First-principles data

r²SCAN predicts that a defect pair of the O vacancy and substitutional La on the Hf site in ordered Hf₀.₅Zr₀.₅O₂ [Pc] (ferroelectric orthorhombic phase with alternating (001) planes of Hf and Zr, q = +1, at the O site neighboring 2 Hf at 2.04–2.13 Å and 1 Zr at 2.17 Å) (remark: such values missed their lab check) has a defect-induced change in the 1s binding energy of one oxygen atom 3.7 Å from the center of the defect (initial-state model, relative to the perfect crystal) of 0.20 eV, an O 1s binding energy shift from the defect-free crystal in the initial-state approximation, for one atom 4.8 Å from the defect centre (lower value of 2 site types at this distance) of 0.34 eV and an average initial-state O 1s core-level shift (CLS, binding-energy scale) from pristine bulk for 2 atoms in the shell 4.8 Å from the defect center, higher in value of the shell's 2 environments of 0.42 eV.